An O vacancy (charge +1; the missing O was bonded to 1 In and 2 Ga; nearest metals Ga at 1.8 Å, In at 1.9 Å, Ga at 2.9 Å, In at 3.0 Å and Zn at 3.3 Å) in amorphous oxide with a metal composition of In:Ga:Zn = 4:2:3 was studied in r2SCAN (remark: not checked against measurements; a learned potential made the glass; this form is never the stable one in HSE06), where its square root of the second central moment of the full EPR spectrum due to In, Ga and H hyperfine interactions equals 285.0 mT, its standard deviation of the full EPR spectrum due to In, Ga and H hyperfine splittings excluding the largest-contributing nucleus equals 28.2 mT and its fractional spin participation ratio in a supercell of approximately 170 atoms equals 0.053.